{"compound": "ZrB2", "space_group": "P6/mmm", "system": "F migration by the interstitial mechanism, at the highest saddle for diffusion in three dimensions, F next to 2 B", "method": "r2SCAN meta-GGA", "shortest F-B distance [Å]": 1.49, "distance of F from the nearest ideal B site [Å]": 0.99, "length of F's hop [Å]": 1.34}